| formula | case | theory | remark | ΔΔE_ads vs. clean surface (positive = weaker binding) [eV] |
|---|---|---|---|---|
| H2 adsorbed on Mo(110) with an O precoverage of 8.0 nm⁻² | in-plane cell area 1.12 nm² | r²SCAN+rVV10//rev-vdW-DF2 | the same calculation in rev-vdW-DF2 missed its lab check on clean surfaces; it may split as it lands; it binds differently on the clean surface | 0.41 |
| CO2 on CO-precovered Ru(0001) (9.8 CO/nm²) | in-plane cell area 1.02 nm² | r²SCAN+rVV10//rev-vdW-DF2 | the same calculation in rev-vdW-DF2 missed its lab check on clean surfaces; it binds differently on the clean surface | 0.09 |